First-principles data

formula	space group	case	method	remark	substitution energy [eV]
L12 TiAl3	Pm-3m	Hg substituting for Al, 1 in 24	LDA	doubtful: it includes the strain energy of another functional's geometry	0.22